{"formula": "monoclinic SnZrO4", "sg": "#15", "case": "(010)-oriented surface, 10.6 Å film", "xc": "HISS", "theoretical bandgap [eV]": 5.84}
{"formula": "In2MnHfTiS6", "sg": "C2", "xc": "HSE12s", "largest on-site spin moment [μB]": 4.529}